DFT results

Compound, Space group, System, Functional, Remark, Formation energy [eV/atom]
Ca2SiTe4, Imma, Imma order with 46% unlike pairs, hybrid DFT (HSE06), doubtful: it includes the strain energy of another functional's geometry, -0.70
SnCuCs2TeSe3, "Cm, no. 8", -, optB88-vdW, doubtful: it includes the strain energy of another functional's geometry, -0.68